DFT results

| formula | space group | case | method | electron band mass [mₑ] |
|---|---|---|---|---|
| C6H4ClNO2 | P-1 | at 4.5 GPa | rVV10 | 1.09 |